First-principles data

Calculations on a beta-Si3N4(0001) slab (4.4 Å film) with PW91 yield a calculated band gap of 1.31 eV. Experiment gives bulk Si3N4 (amorphous) a band gap of 5.0 eV (approximate value).
With PBE+D3(BJ), we obtain for a sheet of Zn2NCl (R3m) (1 layer) an energy of formation of -0.26 eV per atom.
With DFT-r2SCAN, we obtain for a monoclinic HfPt2Se5Te(0 1 0) slab (Cm, #8) (7.5 Å film) an ionization potential of 5.44 eV.
Calculations on the (10-10) surface of HfNi2Sb (P63/mmc) (7.2 Å film) with DFT-r2SCAN yield a work function of 3.87 eV.
Calculations on an orthorhombic Fe3CoPdNi(0 1 0) slab (Amm2, #38) (5.6 Å film) with r²SCAN+rVV10 yield a net moment of 2.03 μB per atom.
With EAM (force field), we obtain for a neutral Au vacancy in hcp Au (P63/mmc) (36-atom cell, from the pure elements) a defect formation energy of 1.06 eV. When Au (Fm-3m) is measured, the vacancy formation energy is 0.95 eV (best value from quenching and positron annihilation).
With DFT (LDA), we obtain for a hexagonal HfZr(11-20) slab (P-6m2, #187) (12.9 Å film) a work function of 2.85 eV.
Calculations on monoclinic SnSi2GeO8 (C2, #5) with DFT-PBEsol yield a mean electronic relative permittivity of 2.714 and a long-wavelength refractive index (mean over directions) of 1.647.
Calculations on the (11-20) surface of GaAl3O6 (R-3) (4.9 Å film) with DFT-HSE06 yield an electron affinity of 3.38 eV.
Calculations on the S_Zr^{0} defect in a sheet of ZrS2 (36-atom cell) with DFT-PBE (remark: doubtful) yield an electron affinity of 5.05 eV.
With PET-OMat-S+D3(BJ) (machine-learned potential), we obtain for the Cd_Mg defect in a sheet of MgH2O2 (1 in 7) a substitution energy of 3.85 eV.
Calculations on the V_Nb^{0} defect in 2H-LiNbS2 (P63/mmc, #194) (32-atom cell) with WC (remark: doubtful) yield a net spin moment of the cell of 0.003 μB and a largest spin moment on one atom of 0.001 μB.
With BLYP, we obtain for a w-AlN(10-10) slab (8.1 Å film) an ionization potential of 5.26 eV. In the lab, AlN (P63mc) shows an ionisation energy of 9.5 eV (air-exposed epitaxial film, unchanged after sputter and anneal, synchrotron ARUPS).
Calculations on an orthorhombic Ru2CoAl3(1 0 0) slab (Cmmm, #65) (8.3 Å film) with rev-vdW-DF2 yield a work function of 4.94 eV.
With DFT (LDA), we obtain for the O_i^{0} defect in cubic SrHfO3 (40-atom cell) a net spin moment of the cell of 2 μB and a largest spin moment on one atom of 0.981 μB.
Calculations on the In_Cd defect in chalcopyrite CdSiAs2 (I-42d, #122) (1 in 8) with DFT-PBE yield a substitution energy of 0.64 eV.
With DFT-PBE, we obtain for trigonal AlIn5N6 (P31m, #157) a volume of 14.9 Å³ per atom.
With PBE0@PBE, we obtain for a zinc-blende GaN(1 1 0) slab (8.0 Å film) an ionization potential of 7.01 eV. Experimentally, GaN (P63mc) has an ionisation energy of 7.5 eV (p-type; sum of electron affinity and band gap).
Calculations on cubic YSc3Cu4 (Im-3m, #229) with DFT-r2SCAN yield an energy of formation of -0.25 eV per atom.
Calculations on orthorhombic TaVS5 (Pmm2, #25) with DFT-PBE yield a density of states within about 0.2 eV of the Fermi level of 0.270 states/eV per atom.
With PBE+D3, we obtain for a neutral C vacancy (site 4 of 5) in SnSi4C5 (P3m1) (30-atom cell) (remark: doubtful) a net spin moment of the cell of 0.400 μB and a largest spin moment on one atom of 0.101 μB.
Calculations on orthorhombic GeSi2 (Imm2, #44) with HSE06@PBE yield a calculated widest gap near the Fermi level of 1.183 eV and a calculated gap between filled and empty levels of 1.183 eV.
With MACE-MPA-0 (machine-learned potential), we obtain for ZnSiN2 (R3m) a volume of 10.9 Å³ per atom.
Calculations on a L12 Pd3Fe(1 1 1) slab (Pm-3m, #221) (4.4 Å film) with DFT-r2SCAN yield a work function of 4.97 eV.
Calculations on a CaF2-type NiSi2(1 1 1) slab (18.7 Å film) with DFT-PBEsol yield a surface energy of 1.24 J/m².
Calculations on an orthorhombic Al3As2Sb(1 0 0) slab (Imm2, #44) (4.1 Å film) with HSE06@PBE yield a calculated smallest direct gap of 2.542 eV.
Calculations on AlInGaAs3 (P1) with WC yield a hole mass (harmonic mean over directions) of 0.101 m_e.
With DFT-PBE, we obtain for Mg3Cd3Te5S (P31m) a mean electron mass of 0.12 electron masses.
Calculations on orthorhombic Ag6SnSb (Pmm2, #25) with DFT-PBE yield a lattice constant a of 4.839 Å, a lattice constant b of 6.094 Å and a lattice constant c of 5.336 Å.
With PBE+D3(BJ), we obtain for In2Sb2Se3Te3 (Cm) a lattice constant a of 19.00 Å, a lattice constant b of 4.176 Å, a lattice constant c of 7.199 Å, a density of 6.397 g/cm³, a mean distance to the nearest neighbour of 2.829 Å and a β of the conventional cell of 96.69 °.
Calculations on orthorhombic Rb2TeBr3Cl3 (Fmm2, #42) with DFT-PBE yield a hole mass (harmonic mean over directions) of 1.151 m_e.
With DFT-PBEsol, we obtain for a neutral Sr vacancy in SrZrAs2 (R-3m) (28-atom cell) a mean outward shift of the defect site's first shell of neighbours of -0.042 Å and a largest shift of a host atom of 0.091 Å.